DFT results

| compound | case | theory | mean BEC of Al [e] | mean BEC of Zr [e] | mean BEC of O [e] | mean BEC of Cl [e] |
|---|---|---|---|---|---|---|
| Al,Cl-codoped t-ZrO₂ (P42/nmc) with 3.12% Al on the cation sublattice and 1.56% Cl on the anion sublattice | fully relaxed, single Zr₃₁AlO₆₃Cl SQS | r²SCAN+rVV10 | 3.07 | 5.42 | -2.70 | -1.19 |